DFT results

* Al1 C1 Ti2 [P6₃/mmc, #194], migration of the He interstitial, at the highest saddle for diffusion within the (001) plane, He next to 1 Ti and 2 Al: r²SCAN shortest He-Ti distance 1.83 Å, shortest He-Al distance 2.21 Å, distance of He from the nearest ideal Ti site 1.82 Å, length of He's hop 1.98 Å